When HfTaN3 (R-3) (wavelength: 355, thickness: 2000, diameter: 80, bias: 5, gap: HSE06, bands: semilocal) is calculated with a photodiode's simulation (drift-diffusion, with HSE06's gap and AMSET on r²SCAN's bands), the photodiode 3 dB bandwidth is 2.00 GHz, the QE at 355 nm is 100 %, the bandwidth-efficiency product is 2.00 GHz and the photodiode saturation current density is 1221.9 A/cm².
We ran HSE06 hybrid DFT on GaIrTeO6 (P42nm) and found that its computed Eg is 1.44 eV.